formula, system, method, remark, reaction energy of the ligand uptake step [eV]
F-terminated m-ZrO2(-111) (18.0 F nm⁻²), "reaction Zr(CH3COO)* + F* + CH3COOH(g) → Zr(CH3COO)2* + HF(g) at a top Zr atom (originally bonded to 6 F; already out on the surface, 6.4 Å from its lattice site), in a rebuilt form of the surface, 1.33 nm² cell", ωB97M-V//r²SCAN+rVV10, "not checked against measurements; the surface has many rebuilt forms, and lower ones may exist; the surface is metastable, as it has a lower form", -0.59
ZnF2(110) with an extra ZnF2 formula unit, "reaction Zn(Me2amd)* + F* + H(Me2amd)(g) → Zn(Me2amd)2* + HF(g) (Me2amd = N,N'-dimethylacetamidinate) at the added Zn atom (originally bonded to 5 F), 1.65 nm² cell", HSE06-D3(BJ)//r²SCAN+rVV10, not checked against measurements, -0.40
GaF3(01-12) with an extra GaF3 formula unit, "reaction Ga* + PMe3(g) → Ga(PMe3)* at the added Ga atom (originally bonded to 6 F), 2.01 nm² cell", ωB97M-V//r²SCAN+rVV10, not checked against measurements; a state may be metastable, -1.96
β-phase ZrF4(100) with a single added ZrF4 unit, "reaction ZrI3* + F* + HI(g) → ZrI4* + HF(g) at the added Zr atom (originally bonded to 6 F), 1.54 nm² cell", ωB97M-V//r²SCAN+rVV10, not checked against measurements, 0.90
clean rutile SnO2(110) surface, "reaction Sn(tfac)3* + Htfac(g) → Sn(tfac)4* + H* (on O) (tfac = trifluoroacetylacetonate) at a top Sn atom (originally bonded to 5 O), 1.29 nm² cell", HSE06-D3(BJ)//r²SCAN+rVV10, not checked against measurements; a state may be metastable; crowded by its periodic images; sensitive to the slab's thickness, -0.69
fluorinated α-Al2O3(0001) with 15.3 F/nm², "reaction Al(acnac)2* + F* + Hacnac(g) → Al(acnac)3* + HF(g) (acnac = 4-iminopent-2-en-2-olate) at a top Al atom (originally bonded to 3 O and 3 F), 1.37 nm² cell", HSE06-D3(BJ)//r²SCAN+rVV10, not checked against measurements; a state may be metastable; crowded by its periodic images, 0.84
SnF4(001), "reaction Sn(OH)* + F* + H2O(g) → Sn(OH)2* + HF(g) at a top Sn atom (originally bonded to 6 F), 1.65 nm² cell", RPBE//r²SCAN+rVV10, not checked against measurements, 0.15
clean bixbyite Y2O3(111), "reaction Y(acnac)* + Hacnac(g) → Y(acnac)2* + H* (on O) (acnac = 4-iminopent-2-en-2-olate) at a top Y atom (originally bonded to 5 O), 1.94 nm² cell", ωB97M-V//r²SCAN+rVV10, not checked against measurements; a state may be metastable, -2.42
ScF3(100) at its fivefold site, "reaction Sc* + F* + Hdmae(g) → Sc(dmae)* + HF(g) (dmae = 2-dimethylaminoethoxide) at a top Sc atom (originally bonded to 5 F), 1.62 nm² cell", HSE06-D3(BJ)//r²SCAN+rVV10, not checked against measurements; includes a rearrangement of the surface, -0.74
GaN(0001) with three F for every four top Ga atoms, "reaction GaBr2* + F* + SiBr4(g) → GaBr3* + SiFBr3(g) at a top Ga atom (originally bonded to 3 N and 3 F), 1.40 nm² cell", rev-vdW-DF2//r²SCAN+rVV10, not checked against measurements; a state may be metastable; the polar slab has an unscreened field, -0.97
"fluorinated monoclinic HfO2(-111), with 18.3 F per nm²", "reaction Hf* + en(g) → Hf(en)* (en = ethylenediamine) at a top Hf atom (originally bonded to 6 F; already out on the surface, 6.3 Å from its lattice site), in a rebuilt form of the surface, 1.31 nm² cell", HSE06-D3(BJ)//r²SCAN+rVV10, "not checked against measurements; includes a rearrangement of the surface; the surface has many rebuilt forms, and lower ones may exist; the surface is metastable, as it has a lower form", -2.98
adsorbate-free hexagonal La2O3(0001) surface, "reaction La(tfac)* + Htfac(g) → La(tfac)2* + H* (on O) (tfac = trifluoroacetylacetonate) at a top La atom (originally bonded to 6 O), 1.20 nm² cell", ωB97M-V//r²SCAN+rVV10, not checked against measurements; crowded by its periodic images, -2.77